Calculations on BHCl₂/Mo(110) with detailed balance with unit sticking on rev-vdW-DF2 (remark: this method missed its lab check on binding energies) yield a log10(k_des/s⁻¹) at 200 °C of -8.0, a log10(k_des/s⁻¹) at 300 °C of -3.6 and a log10(k_des/s⁻¹) at 400 °C of -0.6.

With detailed balance with unit sticking on optB88-vdW//rev-vdW-DF2, we obtain for SiHI₃ adsorbed on Si-terminated t-MoSi₂(112) (remark: the same calculation in rev-vdW-DF2 missed its lab check on binding energies; a pose with a barely broken bond is lower; some starts fell apart, so it may be short-lived) a log10(k_des/s⁻¹) at 200 °C of 8.6, a log10(k_des/s⁻¹) at 300 °C of 10.0 and a log10(k_des/s⁻¹) at 400 °C of 11.0.

Calculations on SiHF₃(ads) on the mixed Si–Ti termination of C54-TiSi₂(131) (unit cell edges a < b < c) with detailed balance with unit sticking on r2SCAN+rVV10//rev-vdW-DF2 (remark: the same calculation in rev-vdW-DF2 missed its lab check on binding energies; some starts fell apart, so it may be short-lived) yield a log10(k_des/s⁻¹) at 200 °C of 2.5, a log10(k_des/s⁻¹) at 300 °C of 4.9 and a log10(k_des/s⁻¹) at 400 °C of 6.5.

With detailed balance with unit sticking on optB88-vdW//rev-vdW-DF2, we obtain for HCN* on Al-terminated RuAl(100) (remark: the same calculation in rev-vdW-DF2 missed its lab check on binding energies) a log10(k_des/s⁻¹) at 200 °C of 1.8, a log10(k_des/s⁻¹) at 300 °C of 4.5 and a log10(k_des/s⁻¹) at 400 °C of 6.4.

Calculations on AlH2(dmap) adsorbed on Al/Ni-terminated NiAl(110) (dmap: 1-dimethylamino-2-propoxide) with detailed balance with unit sticking on r2SCAN+rVV10//rev-vdW-DF2 (remark: the same calculation in rev-vdW-DF2 missed its lab check on binding energies) yield a log10(k_des/s⁻¹) at 200 °C of -7.9, a log10(k_des/s⁻¹) at 300 °C of -3.4 and a log10(k_des/s⁻¹) at 400 °C of -0.3.

Calculations on Zn(C₂H₅)F/Ir(111) with detailed balance with unit sticking on rev-vdW-DF2 (remark: this method missed its lab check on binding energies; some starts fell apart, so it may be short-lived) yield a log10(k_des/s⁻¹) at 200 °C of 2.3, a log10(k_des/s⁻¹) at 300 °C of 4.6 and a log10(k_des/s⁻¹) at 400 °C of 6.2.

With detailed balance with unit sticking on r2SCAN+rVV10//rev-vdW-DF2, we obtain for adsorbed AlF on Al/Ir-terminated IrAl(110) (remark: the same calculation in rev-vdW-DF2 missed its lab check on binding energies) a log10(k_des/s⁻¹) at 200 °C of -23.6, a log10(k_des/s⁻¹) at 300 °C of -16.7 and a log10(k_des/s⁻¹) at 400 °C of -11.9.

With detailed balance with unit sticking on optB88-vdW//rev-vdW-DF2, we obtain for CH₃CH₂CH₃/Ru(0001) (remark: the same calculation in rev-vdW-DF2 missed its lab check on binding energies) a log10(k_des/s⁻¹) at 200 °C of 10.3, a log10(k_des/s⁻¹) at 300 °C of 11.1 and a log10(k_des/s⁻¹) at 400 °C of 11.6.

With detailed balance with unit sticking on r2SCAN+rVV10//rev-vdW-DF2, we obtain for Al(CH₃)₂F/Rh(211) (remark: the same calculation in rev-vdW-DF2 missed its lab check on binding energies; some starts fell apart, so it may be short-lived; the slab's lower magnetic state isn't used) a log10(k_des/s⁻¹) at 200 °C of -11.5, a log10(k_des/s⁻¹) at 300 °C of -6.5 and a log10(k_des/s⁻¹) at 400 °C of -3.0.

With detailed balance with unit sticking on r2SCAN+rVV10//rev-vdW-DF2, we obtain for Si-terminated PtSi(011) slab (axes b < a < c) carrying adsorbed SiF₂I₂ (remark: the same calculation in rev-vdW-DF2 missed its lab check on binding energies) a log10(k_des/s⁻¹) at 200 °C of 11.8, a log10(k_des/s⁻¹) at 300 °C of 12.7 and a log10(k_des/s⁻¹) at 400 °C of 13.2.

With detailed balance with unit sticking on optB88-vdW//rev-vdW-DF2, we obtain for Si2Cl6 adsorbed on Si-terminated ZrSi2(021) (axes c < a < b) (remark: the same calculation in rev-vdW-DF2 missed its lab check on binding energies) a log10(k_des/s⁻¹) at 200 °C of 10.3, a log10(k_des/s⁻¹) at 300 °C of 11.4 and a log10(k_des/s⁻¹) at 400 °C of 12.1.

With detailed balance with unit sticking on r2SCAN+rVV10//rev-vdW-DF2, we obtain for CH3CH2CH3 adsorbed on Al-terminated γ-TiAl(110) (remark: the same calculation in rev-vdW-DF2 missed its lab check on binding energies; the slab's lower magnetic state isn't used) a log10(k_des/s⁻¹) at 200 °C of 12.7, a log10(k_des/s⁻¹) at 300 °C of 13.0 and a log10(k_des/s⁻¹) at 400 °C of 13.2.

With detailed balance with unit sticking on optB88-vdW//rev-vdW-DF2, we obtain for atomic iodine adsorbed on Al₃Sc(111) exposing both Al and Sc atoms (remark: the same calculation in rev-vdW-DF2 missed its lab check on binding energies) a log10(k_des/s⁻¹) at 200 °C of -18.3, a log10(k_des/s⁻¹) at 300 °C of -12.7 and a log10(k_des/s⁻¹) at 400 °C of -8.8.

Calculations on SiH₂I₂* on Si-terminated CoSi₂(111) with detailed balance with unit sticking on rev-vdW-DF2 (remark: this method missed its lab check on binding energies) yield a log10(k_des/s⁻¹) at 200 °C of 11.8, a log10(k_des/s⁻¹) at 300 °C of 12.5 and a log10(k_des/s⁻¹) at 400 °C of 13.1.

With detailed balance with unit sticking on r2SCAN+rVV10//rev-vdW-DF2, we obtain for Ni(CH₂CHCH₂)₂/Ni(111) (remark: the same calculation in rev-vdW-DF2 missed its lab check on binding energies) a log10(k_des/s⁻¹) at 200 °C of -7.5, a log10(k_des/s⁻¹) at 300 °C of -3.1 and a log10(k_des/s⁻¹) at 400 °C of 0.0.